First-principles data

[HSE06] CeFeBr₆ (P-31m): magnitude of the largest Fe magnetic moment within atomic spheres = 3.67 μB
[r2SCAN] CaCu₂In₅ (Immm): enthalpy of formation = -0.2 eV per atom
[r2SCAN] Li₄NbO₄ (I4/m): modulus of rigidity = 41.7 GPa, Young modulus = 107 GPa, Poisson ratio = 0.28, density = 3.22 g/cm³, bulk modulus of elasticity = 80.5 GPa, universal elastic anisotropy index = 0.88
[r²SCAN+rVV10] TaV₂Se₂S₄ (P3m1): V–S nearest-neighbor distance = 2.39 Å, Ta–Se nearest-neighbor distance = 2.56 Å
[r2SCAN] GdSbO₄ (P2₁/c): volume per atom = 13 Å³/atom
[r²SCAN+U] CaCrF₆ (R-3): magnetization M = 0.2 Bohr magnetons per atom
[r²SCAN+rVV10] Bi2S2BrCl (Pmm2): a-axis hole effective mass = 0.57 mₑ, mh* (∥ c) = 1.1 mₑ, effective hole mass parallel to b = 1.9 mₑ
[r2SCAN] Ta4AlGe (P4/mcc): volume per atom = 17 Å³/atom
[r²SCAN+rVV10] K₂TlCaCl₆ (P2₁/c): Ca–Cl nearest-neighbor distance = 2.71 Å, Tl–Cl nearest-neighbor distance = 2.80 Å, K–Cl nearest-neighbor distance = 3.08 Å
[r²SCAN + spin-orbit coupling] C16H15BrN2O (P-1): SOC-induced valence-band spin splitting = 0.00 meV, valence-band linear Rashba/Dresselhaus spin-splitting coefficient = 0.00 eV Å, spin splitting of the conduction band = 0.00 meV, spin-splitting coefficient α for conduction electrons = 0.00 eV Å
[r2SCAN] Sc₂Ni₂Ga (Cmmm): ε2^inter(3 eV) = 13, ε2^inter(5 eV) = 7.9
[r²SCAN+rVV10] Ba₂AlBiSb (Pmmn), 121Sb Mössbauer parameters: isomer shift at Sb nuclei (InSb standard) = 0.91 mm/s, quadrupolar coupling constant at the Sb nucleus = -7.13 mm/s, principal component of the electric field gradient at the antimony site = 16.3 ×10²¹ V/m², asymmetry parameter of the electric field gradient at Sb = 0.63
[r2SCAN] lutetium trifluoride (LuF₃) (Pm-3m): principal component of the electric field gradient at the lutetium site = 0.00 ×10²¹ V/m², principal component of the electric field gradient at the fluorine site = 4.56 ×10²¹ V/m², asymmetry parameter of the electric field gradient at F = 0.00
[r2SCAN] Cs₂NbOF₅ (I4mm): average electron effective mass = 30.00 mₑ
[r²SCAN+U] BiCrO3 (R3m): n-type DOS effective mass = 0.81 mₑ, electron effective density of states (Nc) at 300 K = 1.8e+19 cm⁻³, gap to the next-higher conduction band in the same spin channel = 0.59 eV, valence-band hole effective mass = 3.0 mₑ, hole DOS effective mass = 9.5 mₑ, effective DOS Nv (T = 300 K) = 7.4e+20 cm⁻³
[r2SCAN] Co₃RhAl₄ (P4/mmm): bare Drude plasma energy = 4.11 eV, minimum unscreened ħω_p over polarizations = 3.09 eV, first (lowest) plasmon energy = 20.62 eV, solar absorptance at zero transmittance = 47 %, luminous transmittance T_lum for a 10 nm thin film = 31 %, width of the energy range where the principal components of Re ε differ in sign = 0.00 eV